r2SCAN ΔSCF on r2SCAN+rVV10 geometries gives an I atom (bonded to Si, and to Al of the surface) of intact adsorbed SiH2I2 on bare AlN(10-10) (coverage 1.08 per nm²) (remark: not checked against measurements; at best metastable, as a reacted form is lower) a core-level I 3d5/2 binding-energy shift (relative to I bonded to Si in gaseous SiH2I2) of -1.74 eV, an initial-state part of the I 3d5/2 shift (relative to I bonded to Si in gaseous SiH2I2) of -0.28 eV and a final-state (screening) part of the I 3d5/2 shift (relative to I bonded to Si in gaseous SiH2I2) of -1.46 eV. HSE06 ΔSCF on r2SCAN+rVV10 geometries predicts that a surface F atom (bonded to Hf; 0.5 Å below the adsorbate-free surface's top heavy atom) beside intact adsorbed H2O on fluorinated (-111) face of monoclinic-phase HfO2 carrying 18.3 fluorine atoms per square nanometer (surface coverage 0.76 nm⁻²) (remark: its lab check passed, but had no case like this; the surface is metastable, as it has a lower form; a bond of the surface opens) has a core-level F 1s binding energy (from the vacuum level of the adsorbate-free surface, calibrated to one measured line) of 691.19 eV. DFT (PBEsol) gives a-Ta60Si15C25 (from a melt-quench simulation) (remark: some light atoms bonded to each other; a learned potential made the glass) a typical distance from Si to the nearest Si of 2.69 Å, a typical distance from Si to the nearest C of 3.07 Å, a typical distance from Si to the nearest Ta of 2.54 Å, a typical distance from C to the nearest C of 2.86 Å, a typical distance from C to the nearest Ta of 2.12 Å and a typical distance from Ta to the nearest Ta of 2.82 Å. HSE06 hybrid DFT predicts that interstitial Zn in zinc-blende SiGe (F-43m) (an ordered alloy, charge +1, spin 1/2, about Td symmetry, nucleus: Ge with 4 Si at 2.40 Å, 4.81 Å from the atom with the most spin, mean of 4 alike) (remark: the isotropic part lacks core polarization) has a principal ⁷³Ge hyperfine value (smallest in size) of -3.44 MHz, a principal ⁷³Ge hyperfine value (middle in size) of -3.44 MHz and a principal ⁷³Ge hyperfine value (largest in size) of -3.65 MHz.